[hybrid DFT (HSE06)] alpha-quartz GeO2 (space group P3121), +0.75% uniaxial strain along [1-100]: calculated band gap Eg = 5.52 eV [experiment: unstrained GeO2 (hexagonal, quartz type, P3121): band gap = 6.6 eV]
[optPBE-vdW] Ba9Ge4O (space group I4/m), +1.5% uniaxial strain along [001] (remark: doubtful: the gap is so narrow that the bands may be crossed or inverted): calculated band gap Eg = 0.07 eV
[r2SCAN+D3(BJ)] C4H5BrIN3 (space group P-1) (remark: doubtful): directionally averaged hole effective mass (harmonic mean) = 5.794 m₀
[r2SCAN+rVV10] FrCsMnF5 (francium cesium manganese fluoride) (space group Pmmm): magnetization M = 0.00 μB per atom